DFT results

SrLi (Pm3̄m, cubic)
functional: LDA (VWN)
remark: doubtful: it includes the strain energy of another functional's geometry
mixing energy relative to Sr and Li in the Im3̄m structure: 34.85 meV atom⁻¹